Computed values

triclinic Ba3Al4O9 (P-1), Ti-for-Al substitution (Ti(Al)), site 2i at 0.26 0.72 0.43, in the growth that favours it most by r2SCAN with HSE06 band edges (remark: further charges may be stable) -> E_form (E_F at midgap) -0.83 eV
monoclinic NpCl3F (C2/m) by HSE06 -> calculated single-layer band gap 3.22 eV
cubic Ta6FeAl (Pm-3) by r2SCAN -> asymptotic Curie temperature -337 K
triclinic TlAuVCl6 (P1), recoil-free γ-ray resonance absorption by gold-197 by r2SCAN+rVV10 -> quadrupolar splitting for Au -3.91 mm/s, principal component of the electric field gradient at the gold site -36.3 ×10²¹ V/m², η of the EFG at Au 0.30
PbFCl-type europium fluorobromide (P4/nmm) by r2SCAN + spin-orbit coupling -> orbital magnetic moment of europium with spins along c -0.007 μ_B, orbital moment per Eu atom (M ∥ a) -0.003 μ_B
monoclinic KFeAuI5 (C2/c) by r2SCAN + spin-orbit coupling -> magnetic anisotropy energy density 0.19 MJ/m³, magnetocrystalline anisotropy energy 0.38 meV per magnetic atom
YbAu3Ga7 (R-3c) by r2SCAN -> principal component of the electric field gradient at the gold site -7.82 ×10²¹ V/m², η of the EFG at Au 0.19, magnitude of e²qQ/h at the Au site 103 MHz, highest NQR transition frequency for Au 52.0 MHz
hexagonal AgBiSeS (P63mc) by r2SCAN + spin-orbit coupling (remark: The undoped crystal's own electrons and holes change the coefficient by 10 μV/K or more up to 10¹⁹ per cm³ at 600 K and up to 10²⁰ at 900 K, and the second set's often at heavier doping and lower temperature too. Those values, of which some even have their sign reversed, hang on the gap, and on giving electrons and holes the same relaxation time. r2SCAN usually makes a gap too narrow. HSE06 gives these bands a gap of 0.85 eV) -> Seebeck tensor component S_aa at 300 K without doping -790 μV/K, Seebeck tensor component S_cc at 300 K without doping 358 μV/K
cubic ceria, Ce interstitial (Ce(i)), in the growth that favours it most by r2SCAN with HSE06 band edges (remark: further charges may be stable) -> E_form (E_F at midgap) 1.70 eV
tetragonal Ba2AuGa3Ge4 (P-4m2), recoil-free γ-ray resonance absorption by gold-197 by r2SCAN -> quadrupolar splitting for Au -0.61 mm/s, principal component of the electric field gradient at the gold site -5.78 ×10²¹ V/m², η of the EFG at Au 0.00
α-cristobalite germanium dioxide, Al-for-Ge substitution (Al(Ge)), in the growth that favours it most by r2SCAN with HSE06 band edges (remark: further charges may be stable) -> E_form (E_F at midgap) 1.83 eV
rhombohedral Hg5Te4S (R3m), valence-band holes by r2SCAN + spin-orbit coupling (remark: The undoped crystal's own electrons and holes change the coefficient by 10 μV/K or more up to 10¹⁹ per cm³ at 300 K, up to 10²⁰ at 600 K and up to 10²⁰ at 900 K, and the second set's often at heavier doping and lower temperature too. Those values, of which some even have their sign reversed, hang on the gap, and on giving electrons and holes the same relaxation time. r2SCAN usually makes a gap too narrow) -> maximum PF/τ at 300 K with a Seebeck coefficient of at least 100 μV/K in magnitude 2.0 ×10¹⁰ W/(m K² s), maximum PF/τ at 900 K with a Seebeck coefficient of at least 100 μV/K in magnitude 16 ×10¹⁰ W/(m K² s)